Simulation summary

Q: What does HSE06 give for interstitial-type O defect near the boundary of non-crystalline HfO2 on non-crystalline SiO2 (1.0 Å into the amorphous HfO2 from interface 2, bonded to 2 Hf + 1 O at charge +2, bonded to 2 Hf + 1 Si at charge -2) (remark: one site in one model; a metastable level; the defect moves or rebonds away from this site; not converged with the cell's size; this method missed its lab check)?
A: The (-1/-2) charge transition level above the VBM of amorphous HfO2 is 1.90 eV, the E_CBM(a-HfO2) − ε(-1/-2) is 3.66 eV, the (-1/-2) charge transition level above the VBM of amorphous SiO2 is 2.38 eV and the E_CBM(a-SiO2) − ε(-1/-2) is 5.09 eV.